Calculations on RbHgSeBr in C2221 with r²SCAN+rVV10 yield a holes' distance to the next band at their edge of 0.04 eV, an electrons' least distance to the next band, among the states near their edge of 1.07 eV, a holes' least distance to the next band, among the states near their edge of 0.01 eV, a distance from the electrons' edge to the other spin's of 0.00 eV and a distance from the holes' edge to the other spin's of 0.00 eV.
With r²SCAN+rVV10, we obtain for ZrHfSe2S4 in Pm a holes' distance to the next band at their edge of 0.34 eV, an electrons' least distance to the next band, among the states near their edge of 0.71 eV, a holes' least distance to the next band, among the states near their edge of 0.31 eV and a mean electron mass within the layers of 0.19 mₑ.
Calculations on Cd5Te4Cl2 in C2 with r²SCAN+rVV10 yield a holes' distance to the next band at their edge of 0.02 eV, an electrons' least distance to the next band, among the states near their edge of 0.29 eV, a holes' least distance to the next band, among the states near their edge of 0.01 eV, a distance from the electrons' edge to the other spin's of 0.00 eV and a distance from the holes' edge to the other spin's of 0.00 eV.
With r²SCAN+rVV10, we obtain for Ga4Mg3Se9 in P-3m1 a holes' distance to the next band at their edge of 0.00 eV, an electrons' least distance to the next band, among the states near their edge of 0.16 eV, a holes' least distance to the next band, among the states near their edge of 0.00 eV and a mean electron mass within the layers of 0.13 mₑ.